First-principles data

* (101)-oriented alpha-cristobalite SiO2 with 4.9 Q3 Si-OH surface sites per nm², band of the O-H stretch of OH bonded to Ru and Si (one mode per cell) at the reacting site before the step O-Ru(C5H5)* + H2O + H2O → O-Ru(OH)* + CpH + H2O (earlier: RuCp2 binds at O-H and loses Cp as CpH), 1.6 nm² cell: r2SCAN+rVV10 mean length of the stretching bonds 0.963 Å, Cartesian force constant between the bond's two atoms (along the bond) 48.7 eV/Å²
* AlSc in Pm-3m, Mn substituting for Sc, rich limits set by the pure elements or spontaneous vacancies, ignoring other compounds: r2SCAN (remark: not checked against measurements) solution energy (Sc-rich, Mn from bulk Mn) 0.70 eV, solution energy (Al-rich, Mn from bulk Mn) -0.29 eV
* unsupported (101) nanosheet comprising 8 cationic layers of orthorhombic Pca21-ZrO2, polar axis c, with 1 × (O replaced by 2 Cl) on each face per 37 Å² cell, faces named by its polarization as cut: LDA on r2SCAN+rVV10 geometries (remark: not checked against measurements; the film left that phase as it relaxed, and what it became depends on the search; the bare film is only metastable) energy change from the bare film (per O replaced by 2 Cl, taking up HCl and giving off H2O, negative if favorable) -3.297 eV
* the aqueous cleavage of the Si-Sb bond of SiH2(OH)-SbH2 (a cluster model of antimony-doped silicon) by water (helped by NH3), 3 further explicit waters, etchant at 1 mol/L, an alternative to the lowest path found, direct path with no adduct: ωB97M-V/SMD//B3LYP-D4 (remark: this method missed its lab check) Gibbs energy barrier at 25 °C (largest rise from the reactants or any minimum reached first) 58.4 kJ/mol
* wurtzite AlN, Li-Sc pair (Li_Al–Sc_Al), charge 0, spin 1, about Cs symmetry, nucleus: Sc with 5 N at 2.02 to 2.88 Å, part of the defect, 4.42 Å from the atom with the most spin: DD-PBE0 on HSE06 geometries net spin on the atom (in its Voronoi cell) 0.008 electrons
* F_O in amorphous In-Ga oxide (In:Ga = 1:5), at an O site originally bonded to Ga at 1.84 Å, Ga at 1.90 Å, Ga at 1.98 Å: HSE06 (relaxed in HSE06) (remark: a learned potential made the glass; not checked against measurements; one site in one model) reaction energy of filling the O vacancy (negative if favourable) (from ½F2, charge +2 when empty and +1 when filled, Fermi level at the conduction band minimum) -3.68 eV
* on Rh(211), the step Rh(cyclo-CCHCHCHCH)(CO)2(a) → Rh(CO)2(a) + cyclo-CCHCHCHCH(a): harmonic transition-state theory on optB88-vdW//rev-vdW-DF2 (remark: the same calculation in rev-vdW-DF2 missed its lab check on barriers; an adsorbate's ring lies on the surface, and has nearly left its metal; the saddle has no imaginary mode on a rigid slab; the barrier may be too low, as DFT didn't follow the whole path) log10 of the forward rate constant in s⁻¹ (200 °C) 4.5, log10 of the forward rate constant in s⁻¹ (300 °C) 5.9, log10 of the forward rate constant in s⁻¹ (400 °C) 7.0
* ZnGaInO4 in P2/m, Li-Si pair (Li_Zn–Si_Ga), with its cations ordered, net spin 1 μB at charge +1 and 0 μB at charge 0: DD-r2SCAN (remark: such barriers missed their lab check, and real ones can be far lower) classical capture barrier from the configuration-coordinate curves (electron capture at charge +1) 0.59 eV
* β-Ga2O3 in C2/m, Be on Ga's site next to interstitial Li, in its lowest form at each charge: HSE06 (remark: not checked against measurements) transition level above valence band (+1/0) 0.53 eV, pressure coefficient of the transition level's height above the valence band (+1/0) -5 meV/GPa, pressure coefficient of the transition level's depth below the conduction band (+1/0) 51 meV/GPa
* amorphous indium zinc oxide with an atomic In:Zn ratio of 1:2, O atom (bonded to 4 Zn; 3.11 Å from the defect) at an O vacancy (charge +2; the missing O was bonded to 2 In and 2 Zn; nearest metals Zn at 1.7 Å, In at 2.2 Å, In at 2.3 Å, Zn at 2.9 Å and Zn at 3.2 Å): HSE06 on r2SCAN geometries (remark: such values missed their lab check; a learned potential made the glass) quadrupole coupling C_Q of ¹⁷O 2.32 MHz
* bare (0001)-oriented ruthenium surface, C atom (bonded to O and S) of intact adsorbed COS, coverage 0.99 per nm²: r2SCAN on r2SCAN+rVV10 geometries (remark: at best metastable, as a reacted form is lower) Bader charge of C (ground state) 0.65 e, Bader charge of C (with the core hole, counting its charge) -0.15 e, adsorbate's gain of Bader electrons with the core hole (which overstates the charge transfer) 0.98
* P42/nmc HfO2 with 3.12% of the anion sites occupied by N and 3.12% by H, stress-free, Hf32O60N2H2 cell: r2SCAN+rVV10 density 10.571 g/cm³, effective polar phonon frequency 148 cm-1
* SiH2I2* → SiHI2* + H* on I-precovered, Si-terminated TaSi2(10-12) (6.5 I/nm²), 1.53 nm² cell: RPBE//rev-vdW-DF2 (remark: the surface itself rearranges; the layer rearranges into a higher form than its reference, and a lower one may exist; the barrier may be far too high, as the path may not begin at the reactant's lowest pose; the search may have missed a lower arrangement of the layer; a lower path, on which other bonds change too, may exist) reverse activation barrier from the separately adsorbed products 1.60 eV
* V_Si near the interface of HfO2-capped SiO2 on Si0.75Ge0.25(001) strained to Si, 4.5 Å into the Si0.75Ge0.25 from interface 4, the lower (001) face of Si0.75Ge0.25 against SiO2, at a site bonded to 1 Ge + 3 Si: HSE06 (remark: one site in one model) net spin moment (charge state +1) 1 μB, shortest distance across the vacancy, Si-Ge (charge state +1) 3.61 Å, largest Hirshfeld spin of one atom, on Si (charge state +1) 0.48 μB
* 3C-SiC(001)-2×1, otherwise covered with H, reaction NH2* → NH* + H* (decomposition of an adsorbed fragment; the group's H moves to a surface Si atom that is bonded to its site) at the two atoms of one dimer (Si-NH2 and bare Si), 1.52 nm² cell: RPBE//r2SCAN+rVV10 (remark: r2SCAN+rVV10 missed its lab check on barriers; other bonds change too; the reference surface relaxed to a lower form) reverse barrier 0.49 eV
* amorphous Ta3N5 network, reaction Ta-N + NH3 → Ta-NH2 + H-N of one molecule with one Ta-N bond, at one 2.2 Å bond picked for a low transition state and for a low product, with the attacked Ta bonded to 6 N, and the leaving N to 3 Ta at angles of 94° and 172° to the bond: rev-vdW-DF2 on r2SCAN+rVV10 geometries (remark: the same calculation in r2SCAN+rVV10 missed its lab check on reaction energies; a learned potential made the glass; other bonds change too; the search is unsure in glasses with a metal; the attacked bond doesn't fully break) reaction energy (from the free gas and the empty glass, negative if favourable) -0.50 eV
* non-crystalline In–Ga–Zn oxide with [In]:[Ga]:[Zn] = 3:2:1, O atom (neighbours Ga at 1.88 Å (which has 4 O), Zn at 1.97 Å (4 O), In at 2.05 Å (5 O); 2.72 Å from the defect) at an O vacancy (charge 0; the missing O was bonded to 1 In and 2 Ga; nearest metals Ga at 1.5 Å, In at 1.9 Å, Ga at 2.2 Å, Ga at 3.4 Å and Ga at 3.5 Å): HSE06 ΔSCF on r2SCAN geometries (remark: not checked against measurements; a learned potential made the glass) core-level O 1s binding-energy shift (relative to its element's mean in the defect-free film) 0.04 eV
* GaAs in F-43m, As-core undissociated 60° dislocation with C on the Ga site,, Burgers vector 1/2⟨110⟩, line along ⟨110⟩, glide plane (111), core structure: glide set, with a 5/7 ring and a single period, one defect per 16.0 Å of line: r2SCAN distance from C to its nearest atom (in the bulk, charge +1) 2.11 Å, Löwdin charge of C (in the bulk, charge +1) -0.46 e
* H interstitial in amorphous In-Zn-O (In:Zn = 2:1), 168-atom sample no. 6, Fermi level at the conduction band minimum, against ½H2: DD-PBE0 (remark: a learned potential made the glass; the activation energy is too high, to judge by measurements; corrected for the glass's own relaxation) lowest formation energy plus long-range migration barrier (charge +1) 0.01 eV
* Ti diffusion along the Σ17 (530)[001] symmetric tilt grain boundary in bcc Mo: RPBE (remark: the same calculation in r2SCAN missed its lab check) energy of the substitutional Ti above the most stable state of Ti there 0.00 eV, energy of the pair of substitutional Ti and a vacancy on Mo sites above the most stable state of Ti there 1.12 eV, energy of the Ti interstitial or interstitialcy above the most stable state of Ti there 1.36 eV
* W in Im-3m, ordered alloy with Ru substituting for 1 of 16 W atoms, neutral W15Ru cell of symmetry Pm-3m, in tension along [100], other stresses relaxed: r2SCAN true tensile stress (at 13.4% tensile strain) 28.5 GPa, true tensile stress (at 15% tensile strain) 28.1 GPa, true tensile stress (at 17.5% tensile strain) 25.4 GPa
* rutile (TiO2), Ru substituting for Ti, charge 0, spin 1, about D2h symmetry, nucleus: Ti with 6 O at 1.91 to 1.99 Å, 2.93 Å from the atom with the most spin, mean of 2 alike: r2SCAN on HSE06 geometries (remark: hardly checked against measurements for such a metal; in a test radical the isotropic part was over 25% off the all-electron value) isotropic ⁴⁷Ti hyperfine coupling a 0.33 MHz, axial ⁴⁷Ti hyperfine coupling b (A∥ = a + 2b) -0.18 MHz
* amorphous gallium zinc oxide with an atomic Ga:Zn ratio of 1:2, H atom (neighbours Zn at 1.67 Å (which has 3 O), Zn at 1.76 Å (3 O), Zn at 1.92 Å (3 O); nearest O at 2.46 and 2.78 Å; H at 2.07 Å) at an O vacancy holding two H (charge 0; as two H on metals; the missing O was bonded to 1 Ga and 3 Zn; nearest metals Zn at 2.0 Å, Ga at 2.2 Å, Zn at 2.3 Å, Zn at 2.3 Å and Ga at 3.3 Å): LAK on r2SCAN geometries (remark: such values missed their lab check, which had only other elements; a learned potential made the glass) quadrupole coupling C_Q of ²H -0.047 MHz, field-gradient asymmetry η 0.17
* pristine amorphous HfO2 surface, etch step SOCl2(g) → Cl (on 1 Hf) + SOCl (on 1 Hf and 1 O), with the surface's O-Hf formed, and Hf-O parted (SOCl2 breaking its S-Cl bond), 1.19 nm² cell: r2SCAN+rVV10 (remark: not checked against measurements; one patch of a glass that a learned potential made) adsorption energy before reaction (negative if bound) -1.41 eV, reaction energy (from the separated reactants to the product) -2.88 eV
* RuTi in Pm-3m, Sb migration by the vacancy mechanism, on Ru's site, paired with a vacancy of Ru, rich limits set by the pure elements or spontaneous vacancies, ignoring other compounds: RPBE on r2SCAN geometries (remark: the same calculation in r2SCAN missed its lab check; a structure wasn't relaxed in its final electronic state; an upper bound; diffusion in real samples may be far faster) activation energy of diffusion with equilibrium vacancies (Ru-rich) 6.19 eV, activation energy of diffusion with equilibrium vacancies (Ti-rich) 4.71 eV
* Al2O3 film on the GaN(0001) substrate, Ga atom (bonded to 1 H at 1.82 Å and 4 N at 1.98 to 2.06 Å; bonded to the added H; 3.4 Å into the GaN from the interface at the Ga face (0001) of GaN) at interstitial H (charge -1; 2.7 Å into the GaN from the interface at the Ga face (0001) of GaN) in a stack: PBEsol ΔSCF on HSE06 geometries (remark: atoms' shifts narrowly missed their lab check; one small model of the interface; the glass has partly ordered) core-level Ga 2p binding-energy shift (relative to the mean line inside the GaN without the defect) -0.57 eV, initial-state part of the Ga 2p shift (relative to the mean line inside the GaN without the defect) -0.55 eV, final-state (screening) part of the Ga 2p shift (relative to the mean line inside the GaN without the defect) -0.02 eV
* Al(acac)Cl adsorbed on Al/Ru-terminated RuAl(110), acac: acetylacetonate: optB88-vdW//rev-vdW-DF2 (remark: the same calculation in rev-vdW-DF2 missed its lab check) formation energy (against Al(s), CH4(g), H2O(g), HCl(g) and H2(g)) -0.11 eV
* aqueous cleavage of the Si-H bond of Si-H at a corner of a ten-atom cage cut from silicon and capped with H, as on a (111) face (a cluster model of silicon) by OH⁻ with N(CH3)4⁺, 3 further explicit waters, etchant at 1 mol/L, its parts already together, associative path: ωB97M-V/C-PCM//B3LYP-D4 (remark: this method missed its lab check) Gibbs energy barrier at 25 °C (largest rise from the reactants or any minimum reached first) 72.7 kJ/mol, log10 of the Eyring rate per bond in s⁻¹ (25 °C, 1 mol/L of preassociated etchant) 0.1
* cubic Y2O3 in Ia-3, Hf substituting for Y, on the Y site with 6 O neighbours at a mean 2.28 Å, net spin 1 μB at charge 0 and 0 μB at charge -1, in a metastable form at charge -1: DD-r2SCAN + one-dimensional multiphonon theory with HSE06 coupling (remark: a lower electronic state was found; such values missed their lab check badly, and real capture can be far faster) direct multiphonon capture cross-section at 300 K (electron capture at charge 0) 1.4e-14 cm²
* diamond cubic Si, Sn-Zn pair (Sn_Si–Zn_Si), net spin 1 μB at charge -1 and 0 μB at charge -2: HISS (remark: such values missed their lab check) vertical emission energy if radiative (electron capture at charge -1) 0.13 eV, vertical photoionization energy (electron release from charge -2) 0.45 eV, vertical emission energy if radiative (hole capture at charge -2) 0.96 eV, vertical photoionization energy (hole release from charge -1) 1.29 eV
* reaction Ir(C2H4)2(Cp)* + O* → Ir(C2H4)2* + cyclo[CH(O)CHCHCHCH]* on Ir(211): harmonic transition-state theory on RPBE//rev-vdW-DF2 (remark: an adsorbate's ring lies on the surface, and has nearly left its metal; the barrier may be far too high, as the path may not begin at the reactant's lowest pose; only an estimate, as no saddle converged) log10 of the forward rate constant in s⁻¹ (200 °C, per site at unit coverages) -7.9, log10 of the forward rate constant in s⁻¹ (300 °C, per site at unit coverages) -4.0, log10 of the forward rate constant in s⁻¹ (400 °C, per site at unit coverages) -1.3
* the reaction 2 Ni(CH2CHCH2)Cp(g) + 7 Al(C2H5)3(g) → Ni2Al3(s) + 2 Al(CH2CHCH2)(C2H5)2(g) + 2 AlCp(g) + 17 C2H4(g) + 17/2 H2(g): ωB97M(2) with measured sublimation enthalpies and rev-vdW-DF2's formation energy of the solid (remark: the same calculation in ωB97M-V missed its lab check) reaction enthalpy at 298 K 13.94 eV